We ran RPBE//rev-vdW-DF2 on CH2CH adsorbed on C54-TiSi2(111) with Si termination (remark: the same calculation in rev-vdW-DF2 missed its lab check) and found that its E_f (vs. CH4(g), H2(g)) is 2.50 eV.
We ran RPBE//rev-vdW-DF2 on adsorbed cyclo-CH2CHCHCHCHCH on hexagonal MoSi2(10-11) with Si termination (remark: the same calculation in rev-vdW-DF2 missed its lab check) and found that its E_f (vs. CH4(g), H2(g)) is 7.73 eV.
We ran r2SCAN meta-GGA on nitrogen substituting for oxygen in amorphous indium gallium zinc oxide (In:Ga:Zn = 2:3:1) (nearest neighbors of the original O atom: Ga (1.86 Å), Zn (2.05 Å), In (2.10 Å), In (2.30 Å), EF = EC, vs. ½N2 and ½O2) (remark: a learned potential made the glass; not checked against measurements, and a related check on crystals missed; a single hole may be bound too weakly; one site in one model) and found that its E_f (q = 0) is 4.85 eV.
We ran DD-PBE0 on fluorine substituting for oxygen in amorphous indium gallium zinc oxide (In:Ga:Zn = 1:1:2) (O site, original bond lengths 1.97 Å (Zn) and 2.12, 2.17, 2.30 Å (In), Fermi energy at the CBM, relative to ½F2 and ½O2) (remark: a learned potential made the glass; not checked against measurements; one site in one model) and found that its E_f (q = +1) is -0.09 eV.
We ran r²SCAN+rVV10//rev-vdW-DF2 on Al(CH2CHCH2)(C2H5) on Al/Ir-terminated IrAl(110) (remark: the same calculation in rev-vdW-DF2 missed its lab check) and found that its E_f [reference phases: Al(s), CH4(g), H2(g)] is 2.02 eV.
We ran DD-PBE0 on nitrogen substituting for oxygen in amorphous indium gallium zinc oxide (In:Ga:Zn = 4:1:1) (nearest neighbors of the original O atom: Ga (1.98 Å), Zn (2.05 Å), In (2.11 Å), In (2.21 Å), EF = EC, vs. ½N2 and ½O2) (remark: a learned potential made the glass; not checked against measurements, and a related check on crystals missed; one site in one model; may include the glass's own relaxation; includes a lasting rearrangement of the glass) and found that its E_f (q = +1) is 5.41 eV.
We ran HISS on O_i in a-In-Ga-Zn-O (In:Ga:Zn = 1:2:1) (at a site where it rests at charge 0 as a peroxide ion, with O bonded to Ga at 1.91 Å, Zn at 1.94 Å, and O bonded to Ga at 1.87 Å, Fermi level at the conduction band minimum, against ½O2) (remark: a learned potential made the glass; not checked against measurements, and a related check on crystals missed; a single hole may be bound too weakly; one site in one model) and found that its E_f (q = -1) is -0.39 eV.
We ran r²SCAN+rVV10//rev-vdW-DF2 on SiFCH3 on Co/Si-terminated CoSi(100) (remark: the same calculation in rev-vdW-DF2 missed its lab check; the slab's lower magnetic state isn't used) and found that its formation energy referenced to gas-phase CH4, SiH4, HF and H2 is -1.82 eV.
We ran HSE06 hybrid DFT on interstitial F in amorphous Ga-Zn oxide (Ga:Zn = 2:1) (at a site where it rests at charge -1 as a fluoride ion, with F bonded to Ga at 1.93 Å, Ga at 1.99 Å, Fermi level at the conduction band minimum, against ½F2) (remark: a learned potential made the glass; not checked against measurements; one site in one model) and found that its E_f (q = -1) is -3.46 eV.
When a single F-for-O substitution in a low-density model of amorphous InGaZnO4 at 5.24 g/cm³ (O site, d(O–Ga) = 1.81, 1.86 Å and d(O–Zn) = 2.00 Å in the pristine structure, EF = E_CBM, chemical potentials from ½F2 and ½O2) is calculated with HSE06 (relaxed in HSE06) (remark: a learned potential made the glass; not checked against measurements; one site in one model), the E_f (q = +1) is -0.96 eV and the E_f (q = -1) is 0.10 eV.
When the F-for-O substitution in amorphous Ga-Zn oxide with 1 Ga to every 2 Zn (oxygen position formerly bound to gallium (1.82 Å) and zinc (1.92, 1.99 Å), electron chemical potential at the CBM, atomic references ½F2 and ½O2) is calculated with r2SCAN meta-GGA (remark: a learned potential made the glass; not checked against measurements; one site in one model; includes a lasting rearrangement of the glass), the E_f (q = -1) is 0.78 eV.
When the Al[N(CH3)2]3I adsorbate on the Al-terminated Al3Ta(110) slab is calculated with optB88-vdW//rev-vdW-DF2 (remark: the same calculation in rev-vdW-DF2 missed its lab check), the E_form (ref. Al(s), CH4(g), NH3(g), HI(g), H2(g)) is 0.34 eV.
When atomic C adsorbed on Ir(211) is calculated with optB88-vdW//rev-vdW-DF2 (remark: the same calculation in rev-vdW-DF2 missed its lab check), the E_f (vs. CH4(g), H2(g)) is 1.32 eV.
We ran rev-vdW-DF2 on CH3N(CH)CH2 adsorbed on the Cu (111) facet (remark: this method missed its lab check) and found that its formation energy E_f with respect to gaseous CH4, NH3 and H2 is 4.17 eV.
We ran rev-vdW-DF2 on HCO adsorbed on N-terminated ε-TaN(10-11) (remark: this method missed its lab check) and found that its formation energy E_f with respect to gaseous CH4, H2O and H2 is -0.61 eV.
When CH2CHCHC adsorbed on the Si-terminated Mo3Si(110) surface is calculated with optB88-vdW//rev-vdW-DF2 (remark: the same calculation in rev-vdW-DF2 missed its lab check), the E_f (vs. CH4(g), H2(g)) is 4.05 eV.
We ran HSE06 (relaxed in HSE06) on the F-for-O substitution in amorphous In-Zn oxide with 5 In to every 1 Zn (O site, pre-defect bonds to In of 2.09/2.10/2.16 Å, EF = EC, vs. ½F2 and ½O2) (remark: a learned potential made the glass; not checked against measurements; one site in one model; may include the glass's own relaxation; the ion has left its site, so it's more like an interstitial near a neutral vacancy) and found that its E_f (q = -1) is 0.85 eV.
We ran r²SCAN+rVV10//rev-vdW-DF2 on Al(CH3)2Cl2 adsorbed on θ-CuAl2(001) with Al termination (remark: the same calculation in rev-vdW-DF2 missed its lab check; some starts fell apart, so it may be short-lived) and found that its formation energy w.r.t. Al(s) + CH4(g) + HCl(g) + H2(g) is -2.91 eV.
When F on O's site in amorphous In-Ga-Zn oxide (In:Ga:Zn = 4:2:3) (at an O site originally bonded to In at 2.09 Å, In at 2.19 Å, In at 2.24 Å, In at 2.28 Å, Fermi level at the conduction band minimum, against ½F2 and ½O2) is calculated with r2SCAN meta-GGA (remark: a learned potential made the glass; not checked against measurements; one site in one model; in a larger cell the conduction band may take its electrons), the E_f (q = -1) is 0.27 eV.
We ran optB88-vdW//rev-vdW-DF2 on Rh(211) with adsorbed cyclo-C(O)CCHCHCCHCHCH2 (remark: the same calculation in rev-vdW-DF2 missed its lab check) and found that its formation energy E_f with respect to gaseous H2O, CH4 and H2 is 8.28 eV.
When an N vacancy near the interface of Si3N4 on Si(111) (3.6 Å into the amorphous Si3N4 from interface 2, at a site bonded to 3 Si, Fermi level at the VBM of Si, against N2 molecules) is calculated with r2SCAN meta-GGA (remark: one site in one model; includes a wider rearrangement of the stack; its rebonding leaves an atom further out short of a bond; not converged with the cell's size; not checked against measurements), the E_f (q = +1) is 1.72 eV.
When fluorine substituting for oxygen in amorphous indium gallium zinc oxide (In:Ga:Zn = 1:3:6) (O site originally coordinated by two Ga (1.87, 1.92 Å), Zn (2.02 Å) and In (2.42 Å), EF at the CBM, referenced to ½F2 and ½O2) is calculated with r2SCAN meta-GGA (remark: a learned potential made the glass; not checked against measurements; one site in one model; may include the glass's own relaxation), the E_f (q = +1) is -0.49 eV.
We ran optB88-vdW//rev-vdW-DF2 on NHN adsorbed on Mo(110) (remark: the same calculation in rev-vdW-DF2 missed its lab check) and found that its E_f (vs. NH3(g), H2(g)) is -0.29 eV.
We ran r²SCAN+rVV10//rev-vdW-DF2 on Ti(cyclo[CCHCHCHCHCH])(C6H6) adsorbed on Al-terminated γ-TiAl(110) (remark: the same calculation in rev-vdW-DF2 missed its lab check; the slab's lower magnetic state isn't used) and found that its E_f [reference phases: Ti(s), CH4(g), H2(g)] is 12.96 eV.
We ran r²SCAN+rVV10//rev-vdW-DF2 on CH3NHCH adsorbed on W(110) (remark: the same calculation in rev-vdW-DF2 missed its lab check) and found that its formation energy E_f with respect to gaseous CH4, NH3 and H2 is 0.83 eV.
When TiNI3 on N/Ti-terminated TiN(100) is calculated with optB88-vdW//rev-vdW-DF2 (remark: the same calculation in rev-vdW-DF2 missed its lab check), the formation energy w.r.t. Ti(s) + HI(g) + NH3(g) + H2(g) is -7.07 eV.
When a Ge vacancy near the interface of pseudomorphic Si0.75Ge0.25 on Si(001) (2.1 Å into the Si0.75Ge0.25 from interface 1, at a site bonded to 4 Si, Fermi level at the VBM of Si0.75Ge0.25, against Ge) is calculated with HISS (remark: one site in one model; a nearby site is lower; a lower state of another sort isn't counted; not checked against measurements), the E_f (q = +2) is 4.71 eV, the E_f (q = +1) is 4.60 eV, the E_f (q = 0) is 4.72 eV and the E_f (q = -1) is 5.37 eV.
We ran DD-PBE0 on an O vacancy holding two H in amorphous Ga-Zn oxide (Ga:Zn = 5:1) (mean over sites, Fermi level at the conduction band minimum, against ½O2 and ½H2) (remark: a learned potential made the glass; not checked against measurements) and found that its E_f (q = +2) is 5.42 eV and its E_f (q = 0) is 4.09 eV.
When CHCHCC bound to the (001) face of β-Mo2N terminated by both molybdenum and nitrogen is calculated with rev-vdW-DF2 (remark: this method missed its lab check), the E_f (vs. CH4(g), H2(g)) is 4.18 eV.
When Hf(HI)NI2 adsorbed on Hf/N-terminated HfN(100) is calculated with r²SCAN+rVV10//rev-vdW-DF2 (remark: the same calculation in rev-vdW-DF2 missed its lab check), the formation energy w.r.t. Hf(s) + HI(g) + NH3(g) + H2(g) is -6.76 eV.
When an N-vacancy defect near the interface of pseudomorphically strained Al0.25Ga0.75N on GaN(0001) (1.0 Å into the Al0.25Ga0.75N from interface 1, the Ga face, (0001), of GaN against Al0.25Ga0.75N, at a site bonded to 4 Ga, Fermi level at the VBM of GaN, against N2 molecules) is calculated with HISS (remark: one site in one model; not checked against measurements), the E_f (q = +3) is -0.78 eV, the E_f (q = +2) is 0.16 eV, the E_f (q = +1) is 1.04 eV, the E_f (q = 0) is 4.69 eV and the E_f (q = -1) is 8.39 eV.
When amorphous Ga2O3 with one O atom replaced by F (O site, pre-defect bonds to Ga of 1.86/1.86/1.89 Å, EF = EC, vs. ½F2 and ½O2) is calculated with HSE06 (relaxed in HSE06) (remark: a learned potential made the glass; not checked against measurements; one site in one model; may include the glass's own relaxation), the E_f (q = +1) is 0.78 eV and the E_f (q = -1) is 0.63 eV.